Na3VO8 in I-42m was studied in r2SCAN+D3(BJ), where its formation energy equals -1.4 eV/atom.
Within GGA-PBEsol, Ca3Mg3Ag5Au in Cm is found to have a longitudinal speed of sound in a polycrystal of 3.122 km/s, a transverse speed of sound in a polycrystal of 1.740 km/s and an elastic Debye temperature of 206.2 K.